DFT-PBEsol gives rutile TiO2 with 1 La for Ti and 1 interstitial H in 8 formula units (lowest arrangement found, stress-free, space group P1, the ideal rutile cell's axes a ≤ b, single domain at 0 K and fixed strain) (remark: the same calculation in r2SCAN+rVV10 missed its lab check; the rutile cell is partly reconstructed; undoped rutile TiO2 comes out much too soft) a ⟨εs⟩ of 40.1, a static κ along the a axis of 33.8, an εb(0) of 34.2 and a static dielectric tensor component εcc of 52.3.